* FeSeF7 [P21/c]: r²SCAN+U+rVV10 D_calc 3.63 g/cm3, formation energy ΔE_cp relative to the most competing phases 26 meV per atom
* GeBPO5 [P1]: r²SCAN+rVV10 D_calc 3.57 g/cm3, formation energy ΔE_cp relative to the most competing phases 68 meV per atom, cohesive energy E_c 5.70 eV atom⁻¹
* PNTe [P-1]: r²SCAN+rVV10 D_calc 4.42 g/cm3, formation energy ΔE_cp relative to the most competing phases 110 meV per atom, cohesive energy E_c 3.75 eV atom⁻¹, N(E_F) 0.05 per eV per atom
* Ta7B2 (tantalum boride) [Pmc2_1]: r2SCAN D_calc 15.82 g/cm3, formation energy ΔE_cp relative to the most competing phases 33 meV per atom, cohesive energy E_c 7.95 eV atom⁻¹, N(E_F) 0.72 per eV per atom
* TiTa3N6 (titanium tantalum nitride) [Cm]: r2SCAN D_calc 9.25 g/cm3, formation energy ΔE_cp relative to the most competing phases 38 meV per atom, cohesive energy E_c 7.10 eV atom⁻¹, N(E_F) 0.08 per eV per atom
* Heusler Rh2MnGe [Fm-3m]: r²SCAN+rVV10 D_calc 10.15 g/cm3, formation energy ΔE_cp relative to the most competing phases -20 meV per atom, cohesive energy E_c 5.38 eV atom⁻¹, N(E_F) 0.28 per eV per atom
* NbMn2AlC2 [P63/mmc]: r2SCAN D_calc 6.13 g/cm3, formation energy ΔE_cp relative to the most competing phases 69 meV per atom, cohesive energy E_c 5.57 eV atom⁻¹, N(E_F) 0.36 per eV per atom
* AuSbO2 [P1]: r²SCAN+rVV10 D_calc 10.35 g/cm3, formation energy ΔE_cp relative to the most competing phases 80 meV per atom, cohesive energy E_c 4.17 eV atom⁻¹, N(E_F) 0.10 per eV per atom
* IrSbTe [P2_13]: r²SCAN+rVV10 D_calc 11.06 g/cm3, formation energy ΔE_cp relative to the most competing phases -100 meV per atom, cohesive energy E_c 4.78 eV atom⁻¹; vs lab value: density 11.2 g/cm³ (pyrite type, 298 K, ordered, X-ray density)
* ThCu5Sb3 (thorium copper antimonide) [Cmcm]: r²SCAN+rVV10 D_calc 9.00 g/cm3, formation energy ΔE_cp relative to the most competing phases 157 meV per atom, cohesive energy E_c 4.10 eV atom⁻¹, N(E_F) 0.14 per eV per atom
* Ga2AlB3 [C2/m]: r2SCAN D_calc 4.38 g/cm3, formation energy ΔE_cp relative to the most competing phases 86 meV per atom, cohesive energy E_c 4.59 eV atom⁻¹, N(E_F) 0.22 per eV per atom
* W2SiO6 [Cm]: r²SCAN+rVV10 D_calc 7.73 g/cm3, formation energy ΔE_cp relative to the most competing phases 64 meV per atom, cohesive energy E_c 6.69 eV atom⁻¹
* Sc3MgFeCo intermetallic [R3m], spin polarisation off: r2SCAN D_calc 4.24 g/cm3, cohesive energy E_c 3.70 eV atom⁻¹, N(E_F) 0.853 per eV per atom
* Tb2MgS4 (terbium magnesium sulfide) [Fd-3m]: r2SCAN D_calc 4.48 g/cm3, formation energy ΔE_cp relative to the most competing phases 20 meV per atom; vs lab value: Tb2MgS4 (MnY2S4 type): density 5.15 g/cm³ (X-ray)
* AgC2Sb [P-1]: r²SCAN+rVV10 D_calc 6.21 g/cm3, formation energy ΔE_cp relative to the most competing phases 42 meV per atom, cohesive energy E_c 5.30 eV atom⁻¹, N(E_F) 0.10 per eV per atom
* Cu5Ti5Ta4VO25 [P21]: r2SCAN D_calc 5.35 g/cm3, formation energy ΔE_cp relative to the most competing phases 56 meV per atom, cohesive energy E_c 6.36 eV atom⁻¹
* FrAu [Pm-3m]: r2SCAN D_calc 8.52 g/cm3, formation energy ΔE_cp relative to the most competing phases 5 meV per atom
* TeSeO [P-1]: r²SCAN+rVV10 D_calc 5.44 g/cm3, cohesive energy E_c 3.23 eV atom⁻¹
* TiV2O4 (titanium vanadium oxide) [Cm]: r²SCAN+U D_calc 4.58 g/cm3, formation energy ΔE_cp relative to the most competing phases 45 meV per atom
* Na4Li7Cu3SnTe9 [C2221]: r2SCAN D_calc 4.42 g/cm3, formation energy ΔE_cp relative to the most competing phases 60 meV per atom, cohesive energy E_c 2.92 eV atom⁻¹
* NbCo2CdP3 (niobium cobalt cadmium phosphide) [Amm2]: r²SCAN+rVV10 D_calc 6.92 g/cm3, formation energy ΔE_cp relative to the most competing phases 53 meV per atom, cohesive energy E_c 4.68 eV atom⁻¹, N(E_F) 0.29 per eV per atom
* TaO2 [P21/c]: r²SCAN+rVV10 D_calc 10.18 g/cm3, formation energy ΔE_cp relative to the most competing phases 39 meV per atom, cohesive energy E_c 7.58 eV atom⁻¹; vs lab value: TaO2 (tetragonal, P42/mnm): density 10 g/cm³ (298 K)
* BaAl2Ge (barium aluminum germanide) [Pnma]: r2SCAN D_calc 4.41 g/cm3, formation energy ΔE_cp relative to the most competing phases -5 meV per atom, cohesive energy E_c 3.74 eV atom⁻¹, N(E_F) 0.10 per eV per atom
* Pt2MnIn [I4/mmm]: r2SCAN D_calc 14.42 g/cm3, formation energy ΔE_cp relative to the most competing phases 58 meV per atom, cohesive energy E_c 4.88 eV atom⁻¹, N(E_F) 0.30 per eV per atom
* CoGeS4 [C2/m]: r²SCAN+rVV10 D_calc 3.46 g/cm3, formation energy ΔE_cp relative to the most competing phases 88 meV per atom, cohesive energy E_c 3.92 eV atom⁻¹
* NaTaWN4 (sodium tantalum tungsten nitride) [Pna2_1]: r2SCAN D_calc 6.05 g/cm3, formation energy ΔE_cp relative to the most competing phases 56 meV per atom, cohesive energy E_c 5.95 eV atom⁻¹
* In5BiSe [P-1]: r2SCAN D_calc 7.29 g/cm3, formation energy ΔE_cp relative to the most competing phases 50 meV per atom, cohesive energy E_c 2.57 eV atom⁻¹, N(E_F) 0.37 per eV per atom
* HgGeMoBr6 [C2/m]: r²SCAN+rVV10 D_calc 5.40 g/cm3, formation energy ΔE_cp relative to the most competing phases 32 meV per atom, cohesive energy E_c 2.81 eV atom⁻¹
* Nb9VO25 (niobium vanadium oxide) [P4/n]: r²SCAN+rVV10 D_calc 4.52 g/cm3, formation energy ΔE_cp relative to the most competing phases 4 meV per atom, cohesive energy E_c 6.78 eV atom⁻¹
* Co2Hf2NbN5 (cobalt hafnium niobium nitride) [P2_1/m]: r2SCAN D_calc 9.79 g/cm3, formation energy ΔE_cp relative to the most competing phases 77 meV per atom, cohesive energy E_c 6.34 eV atom⁻¹, N(E_F) 0.17 per eV per atom
* Mg2Fe2Re2O9 [P-3c1]: r2SCAN D_calc 7.21 g/cm3, formation energy ΔE_cp relative to the most competing phases 65 meV per atom, cohesive energy E_c 5.52 eV atom⁻¹
* BaBiSbSe2 [P3m1]: r2SCAN D_calc 6.27 g/cm3, formation energy ΔE_cp relative to the most competing phases 65 meV per atom, cohesive energy E_c 3.44 eV atom⁻¹, N(E_F) 0.08 per eV per atom